First-principles data

crystal & symmetry & system & method & result \\
\hline
MoTaSiC3 & P3m1, no. 156 & - & GGA-PBEsol & lowest Γ-point phonon frequency excluding acoustic modes (imaginary reported as negative) 76.81 cm-1 \\
NiRh2CoLa2 & C2/m, no. 12 & [010] axis strained uniaxially by +1.6% & HSE & lowest Γ-point phonon frequency excluding acoustic modes (imaginary reported as negative) 84.45 cm-1 \\
Ru3As7P5 & P1, no. 1 & ε = +3% along [010], all other strain components zero & r²SCAN & lowest Γ-point phonon frequency excluding acoustic modes (imaginary reported as negative) 123.2 cm-1 \\
GaAl3PAs3 & Amm2 & - & r²SCAN & lowest Γ-point phonon frequency excluding acoustic modes (imaginary reported as negative) 76.86 cm-1; directionally averaged lattice thermal conductivity κL at 300 K 47.13 W m-1 K-1; average κL at 300 K (isotopically pure) 47.93 W m-1 K-1 \\